Compound	Space group	measured	Method	Result
Rb4(N3)3I	P4/mbm	-	r2SCAN+rVV10	crystal density 3.31 g/cm3; energy above the convex hull of competing phases 0 meV per atom; cohesive energy 3.87 eV per atom
MoO3·H2O	C2	H2MoO4 (phase not stated): density = 3.112 g/cm³	r2SCAN+rVV10	crystal density 3.69 g/cm3; energy above the convex hull of competing phases 17 meV per atom; cohesive energy 4.79 eV per atom
Ba1 Cs1 F3	Cmcm	-	r2SCAN	crystal density 4.49 g/cm3; energy above the convex hull of competing phases 82 meV per atom; cohesive energy 4.64 eV per atom
Cd2 Se4 Sn1	I-4	-	r2SCAN+rVV10	crystal density 5.55 g/cm3; energy above the convex hull of competing phases 13 meV per atom; cohesive energy 3.01 eV per atom
Cs2 I4 Pt1	P4_2/mnm	-	r2SCAN+rVV10	crystal density 4.75 g/cm3; energy above the convex hull of competing phases 74 meV per atom; cohesive energy 2.99 eV per atom
Ba1 N2 Nb2 O3	C2/m	-	r2SCAN+rVV10	crystal density 6.03 g/cm3; energy above the convex hull of competing phases 56 meV per atom; cohesive energy 6.61 eV per atom
As1 I1 S1	P2_1/c	-	r2SCAN+D4	crystal density 4.33 g/cm3; energy above the convex hull of competing phases -13 meV per atom
Cl1 Ho3 O4	C2/m	-	r2SCAN+D4	crystal density 8.04 g/cm3